bare Cu(111), surface Cu atom (bonded to 9 Cu, and to O of the adsorbate; 0.1 Å above the adsorbate-free surface's top heavy atom; one of 4 alike) beside the adsorbed product of the step O2 → O* + O* (O2 dissociates at its O-O bond), coverage 1.14 per nm² by RPBE ΔSCF on r2SCAN+rVV10 geometries (remark: the product may have lower forms) => Cu 2p3/2 binding energy (referenced to the Fermi level, calibrated to one measured line) 932.41 eV, Cu 2p3/2 binding energy shift relative to the substrate peak -0.40 eV